[HSE06 hybrid DFT] K5YbMo4O16 (space group C2/c): theoretical smallest direct gap = 4.67 eV